Simulation summary

1. α-cristobalite SiO2(101) with 4.9 single silanols per nm², band of the Si-O stretch of O bonded to Hf and Si (mixed with the Hf-O stretch of O bonded to Hf and Si; one mode per cell) at the reacting site before the step Hf-O-H* + SiCl4 → Hf-O-SiCl3* + HCl (earlier: HfCl4 binds at O-H and loses Cl as HCl, then H2O replaces the grafted group's Cl with OH, releasing HCl (three times)), 1.6 nm² cell: DFT (PBEsol) (remark: such values missed their lab check in r2SCAN+rVV10) ν̃_harm 1036 cm-1
2. amorphous InGaZnO4 (cooled at 3 K/ps), In atom (bonded to 5 O at 2.05 to 2.18 Å), defect-free, quenched sample 3: r²SCAN with semicore states (remark: such values missed their lab check, which had only other elements; a learned potential made the glass) ¹¹⁵In NMR quadrupolar coupling parameter C_Q 166 MHz
3. gaseous InEt⁺, doublet, cation of: ethylindium: ωB97X-D3(BJ) ZPVE 1.706 eV, lowest harmonic wavenumber ν̃_min 123 cm-1, highest harmonic vibrational frequency 3206 cm-1
4. monoclinic HfO2(001) on amorphous SiO2, O atom (bonded to 3 Si at 1.77 to 1.81 Å; 4.0 Å from the defect's centre; 4.0 Å into the amorphous SiO2 from the interface) at an O vacancy (charge +2; 3.5 Å into the amorphous SiO2 from the interface) in a stack: PBEsol ΔSCF on HSE06 geometries (remark: atoms' shifts narrowly missed their lab check; one small model of the interface; includes a wider rearrangement of the stack; atoms move off their sites; includes this model's interface dipole; not converged with the cell's size) ΔBE of O 1s (reference: mean line inside monoclinic HfO2, defect absent) 4.10 eV, initial-state term of ΔEB(O 1s) relative to the mean EB inside defect-free monoclinic HfO2 2.87 eV